Simulation summary

Compound	Symmetry	Case	Functional	Remark	Result	expt.
T′-phase praseodymium cuprate	-	+1% (001) biaxial strain	DFT-r2SCAN	-	DOS within ~0.2 eV of E_F 0.471 states/eV per atom; spin polarization near the Fermi level 81.73 %; maximum atom-resolved spin moment 1.714 μB	unstrained Pr2CuO4 (I4/mmm): ordered moment 0.4 μB (for Cu, neutron scattering)
CdV2O4	I41/a, no. 88	-	DFT-r2SCAN	-	net spin moment 0.6 μ_B/atom	-
GeSc2Se2Te2	I-4m2, no. 119	+0.8% (001) biaxial strain	DFT (LDA)	-	volume per atom 25 Å3/atom	-
ferruccite (sodium fluoborate)	-	+3.6% shear, axes [010] and [001]	DFT-PBEsol	-	lowest optical-branch frequency at the BZ center (negative for an imaginary mode) 41.03 cm⁻¹; orientationally averaged electronic relative permittivity ε_r,∞ 1.781; directionally averaged long-wavelength refractive index 1.335	unstrained NaBF4 (Cmcm): refractive index 1.301 (at 589 nm, middle principal value)
LaYSb2	P4/mmm, no. 123	-	DFT (LDA)	-	computed band-gap energy 0.0 eV	-
ordered Hg0.5Cd0.5S0.5Se0.5	Pmm2, no. 25	-	DFT-PBEsol	-	volume per atom 27 Å3/atom	-
La5AlO9	P3m1, no. 156	-	MACE-MPA-0+D3(BJ) (machine-learned potential)	-	ΔE_f -3.4 eV/atom	-
CsFe2SiAs	I4mm, no. 107	+0.5% (001) biaxial strain	PET-OMat-S (machine-learned potential)	doubtful: it relaxed to a cell whose proportions differ from the given one's by over 8%	E_strained − E_unstrained 0.047 meV per atom; mean in-plane stress (negative in compression) 0.067 GPa	-
Pt3Se2Te4	C2/m	C2/m order with 44% unlike pairs	PBE+D3(BJ)	-	volume per atom 23 Å3/atom	-
NbMo	Cmmm, no. 65	-	DFT-r2SCAN	-	ρ 9.370 g/cm³; ⟨d_NN⟩ 2.739 Å; a 3.200 Å; lattice parameter b 4.559 Å; lattice parameter c 13.77 Å; mean bond length between the Nb site and its 8 nearest neighbours 2.828 Å	-
rhodochrosite (manganese(II) carbonate)	-	-	DFT-r2SCAN	not the ground state	ρ 3.723 g/cm³; ⟨d_NN⟩ 1.471 Å; a 4.780 Å; lattice parameter c 15.54 Å; mean bond length between the Mn site and its 6 nearest neighbours 2.188 Å	density 3.633 g/cm³ (rhodochrosite, 294.3 K), a = 4.777, c = 15.664 Å (rhodochrosite)
PbSnAs2	R3m, no. 160	-	DFT (LDA)	-	volume per atom 32 Å3/atom	-